Calculations on tetragonal MgYAu₂ (P4/mmm) with DFT-PBEsol (remark: without LO-TO splitting) yield a highest Γ-point phonon frequency of 238 cm-1.
Calculations on hexagonal CaZnOTe (P6₃mc) with DFT-PBEsol (remark: without LO-TO splitting) yield a highest Γ-point phonon frequency of 570 cm-1.